H-passivated Si(100)-2×1 with each dimer atom bonded to one H, reaction SiHCl3 → SiHCl2* + Cl* (opening one of the surface's Si-Si bonds), 1.18 nm² periodic slab, gas held at 10 Pa / transition-state theory on rev-vdW-DF2//r2SCAN+rVV10 (remark: this method missed its lab check on sticking probabilities; a lower path may exist; with estimated vibrations) / log10 of the site-normalised net rate (s⁻¹) at 150 °C, parallel reactions not considered -23.9 / log10 of the site-normalised net rate (s⁻¹) at 250 °C, parallel reactions not considered -19.2 / log10 of the site-normalised net rate (s⁻¹) at 350 °C, parallel reactions not considered -16.0 / log10 of the site-normalised net rate (s⁻¹) at 450 °C, parallel reactions not considered -13.7
bare Ru(0001), reaction Mo(MeCp)(CO)2(NO) → Mo(MeCp)(CO)(NO)* + CO* (Mo(MeCp)(CO)2(NO) = dicarbonyl(methylcyclopentadienyl)(nitrosyl)molybdenum), 1.01 nm² cell, gas at 10 Pa / transition-state theory on rev-vdW-DF2//r2SCAN+rVV10 (remark: this method missed its lab check on sticking probabilities; a structure isn't fully relaxed) / log10 of the site-normalised net rate (s⁻¹) at 150 °C, parallel reactions not considered 4.2 / log10 of the site-normalised net rate (s⁻¹) at 250 °C, parallel reactions not considered 4.1 / log10 of the site-normalised net rate (s⁻¹) at 350 °C, parallel reactions not considered 4.0 / log10 of the site-normalised net rate (s⁻¹) at 450 °C, parallel reactions not considered 3.9
4H-SiC(0001), with one H on each top Si atom, reaction Si-H* + HfCl4 → Si-Cl* + HfHCl3, 0.98 nm² cell, gas at 10 Pa / transition-state theory on r2SCAN+rVV10 (remark: this method missed its lab check on sticking probabilities; on the hexagonally stacked one of this polytype's two terraces; other bonds change too) / log10 of the site-normalised net rate (s⁻¹) at 150 °C, parallel reactions not considered -16.5 / log10 of the site-normalised net rate (s⁻¹) at 250 °C, parallel reactions not considered -13.4 / log10 of the site-normalised net rate (s⁻¹) at 350 °C, parallel reactions not considered -11.3 / log10 of the site-normalised net rate (s⁻¹) at 450 °C, parallel reactions not considered -9.8
amorphous MoO3 with an OH density of 4.1 nm⁻², as a model of native Mo oxide, reaction O-[C6H11]* + HfCl4 → O-HfCl3* + [C6H11]Cl at a full inhibitor layer of 3-hexyne (bound by hexyne + H* → C6H11*; 2.7 per nm²), less one molecule per cell,, 1.46 nm² periodic slab, gas held at 10 Pa / transition-state theory on HSE06-D3(BJ)//r2SCAN+rVV10 (remark: not checked against measurements; a structure isn't fully relaxed; from a constrained structure, not a true saddle; one patch of a glass that a learned potential made; with estimated vibrations) / log10 of the site-normalised net rate (s⁻¹) at 150 °C, parallel reactions not considered -14.6 / log10 of the site-normalised net rate (s⁻¹) at 250 °C, parallel reactions not considered -12.0 / log10 of the site-normalised net rate (s⁻¹) at 350 °C, parallel reactions not considered -10.1
bare (111) face of copper, reaction [C5H7O2]* + HfCpCl3 → Cl* + [C5H7O2]Hf(C5H5)Cl2* (HfCpCl3 = trichloro(cyclopentadienyl)hafnium) at a full inhibitor layer of acetylacetone (enol) (bound by Hacac → C5H7O2* + ½ H2; 2.7 per nm²), 1.48 nm² periodic slab, gas held at 10 Pa / transition-state theory on optB88-vdW//r2SCAN+rVV10 (remark: not checked against measurements; a product has no bond to the surface, and might desorb; from a constrained structure, not a true saddle; the top may be a constrained point on the way into the layer; with estimated vibrations) / log10 of the site-normalised net rate (s⁻¹) at 150 °C, parallel reactions not considered -1.5 / log10 of the site-normalised net rate (s⁻¹) at 250 °C, parallel reactions not considered -1.6 / log10 of the site-normalised net rate (s⁻¹) at 350 °C, parallel reactions not considered -1.6
amorphous Al2O3 with 7.2 OH per nm², reaction HfCp2Cl2 → Hf(C5H5)2Cl* + Cl* (HfCp2Cl2 = dichlorobis(cyclopentadienyl)hafnium), 1.11 nm² cell, gas at 10 Pa / transition-state theory on ωB97M-V//r2SCAN+rVV10 (remark: r2SCAN+rVV10 missed its lab check on sticking probabilities; one patch of a glass that a learned potential made; the product can fall back, so it assumes a further step that takes 1 s; the product isn't quite the equation's; the slab has a lower form) / log10 of the site-normalised net rate (s⁻¹) at 150 °C, parallel reactions not considered 0.6 / log10 of the site-normalised net rate (s⁻¹) at 250 °C, parallel reactions not considered -0.4 / log10 of the site-normalised net rate (s⁻¹) at 350 °C, parallel reactions not considered -2.6 / log10 of the site-normalised net rate (s⁻¹) at 450 °C, parallel reactions not considered -4.3
bare W(110), reaction Mo(CO)6 → Mo(CO)6* (between the inhibitors) at a full inhibitor layer of isopropanol (bound by iPrOH → C3H7O* + ½ H2; 4.0 per nm²), 1.48 nm² cell, gas at 10 Pa / transition-state theory on optB88-vdW//r2SCAN+rVV10 (remark: not checked against measurements; from a constrained structure, not a true saddle; the inhibitors move aside, over an unknown barrier; the top may be a constrained point on the way into the layer; with estimated vibrations) / log10 of the site-normalised net rate (s⁻¹) at 150 °C, parallel reactions not considered -13.2 / log10 of the site-normalised net rate (s⁻¹) at 250 °C, parallel reactions not considered -11.1 / log10 of the site-normalised net rate (s⁻¹) at 350 °C, parallel reactions not considered -9.6
amorphous SiO2 with 4.1 OH per nm², reaction Ru(dmbd)(CO)3 → Ru(dmbd)(CO)2* + CO (Ru(dmbd)(CO)3 = tricarbonyl(2,3-dimethylbutadiene)ruthenium) at a full inhibitor layer of trimethoxy(propyl)silane (bound by Si(nPr)(OMe)3 + H* → SiC5H13O2* + CH4O; 2.8 per nm²), less one molecule per cell,, 1.45 nm² cell, gas at 10 Pa / transition-state theory on HSE06-D3(BJ)//r2SCAN+rVV10 (remark: not checked against measurements; a spectator ligand has slipped on or left its metal; from a constrained structure, not a true saddle; one patch of a glass that a learned potential made; the products lie above the transition state; the separated products may be too high; the slab has a lower form; with estimated vibrations) / log10 of the site-normalised net rate (s⁻¹) at 150 °C, parallel reactions not considered -22.5 / log10 of the site-normalised net rate (s⁻¹) at 250 °C, parallel reactions not considered -18.4 / log10 of the site-normalised net rate (s⁻¹) at 350 °C, parallel reactions not considered -15.7
bare (110) face of molybdenum, reaction toluidine → C7H8N* + H* (by C-H scission; toluidine = p-toluidine), 1.12 nm² periodic slab, gas held at 10 Pa / transition-state theory on optB88-vdW//r2SCAN+rVV10 (remark: r2SCAN+rVV10 missed its lab check on sticking probabilities) / log10 of the site-normalised net rate (s⁻¹) at 150 °C, parallel reactions not considered 4.4 / log10 of the site-normalised net rate (s⁻¹) at 250 °C, parallel reactions not considered 4.3 / log10 of the site-normalised net rate (s⁻¹) at 350 °C, parallel reactions not considered 4.3 / log10 of the site-normalised net rate (s⁻¹) at 450 °C, parallel reactions not considered 4.3
clean (100) surface of TiN, reaction Ru(tmm)(CO)3 → Ru(tmm)(CO)2* + CO* (Ru(tmm)(CO)3 = tricarbonyl(trimethylenemethane)ruthenium) at a full inhibitor layer of butylamine (bound by BuNH2 → C4H10N* + ½ H2; 5.6 per nm²), 1.78 nm² periodic slab, gas held at 10 Pa / transition-state theory on r2SCAN+rVV10 (remark: not checked against measurements; from a constrained structure, not a true saddle; its electronic state is in doubt; the final products' energy is unknown; with estimated vibrations) / log10 of the site-normalised net rate (s⁻¹) at 150 °C, parallel reactions not considered -44.9 / log10 of the site-normalised net rate (s⁻¹) at 250 °C, parallel reactions not considered -36.8 / log10 of the site-normalised net rate (s⁻¹) at 350 °C, parallel reactions not considered -31.2
a-Si3N4 surface bearing 4.3 NH2 groups and 4.3 NH groups per nm², reaction N-H* + Hf(OiPr)4 → N-Hf(OiPr)3* + iPrOH (Hf(OiPr)4 = tetraisopropoxohafnium), 2.33 nm² periodic slab, gas held at 10 Pa / transition-state theory on r2SCAN+rVV10 (remark: this method missed its lab check on sticking probabilities; its edge-sharing tetrahedra may be unusually reactive; one patch of a glass that a learned potential made; the slab has a lower form) / log10 of the site-normalised net rate (s⁻¹) at 150 °C, parallel reactions not considered 3.1 / log10 of the site-normalised net rate (s⁻¹) at 250 °C, parallel reactions not considered 4.0 / log10 of the site-normalised net rate (s⁻¹) at 350 °C, parallel reactions not considered 3.5 / log10 of the site-normalised net rate (s⁻¹) at 450 °C, parallel reactions not considered 2.3
amorphous TiO2 with 4.1 OH per 100 Å² of surface, reaction C4H9S* + H* → BuSH at a full inhibitor layer of butanethiol (bound by BuSH + OH* → C4H9S* + H2O; 2.7 per nm²), supercell area of 1.46 nm² / transition-state theory on HSE06-D3(BJ)//r2SCAN+rVV10 (remark: r2SCAN+rVV10 missed its lab check on layers' densities and losses; a higher saddle may lie on the way; one patch of a glass that a learned potential made; the loss may only thin the layer; the reference surface relaxed to a lower form) / log10 of the site-normalised net rate (s⁻¹) at 150 °C, parallel reactions not considered 2.9 / log10 of the site-normalised net rate (s⁻¹) at 250 °C, parallel reactions not considered 4.8 / log10 of the site-normalised net rate (s⁻¹) at 350 °C, parallel reactions not considered 6.1 / log10 of the site-normalised net rate (s⁻¹) at 450 °C, parallel reactions not considered 7.0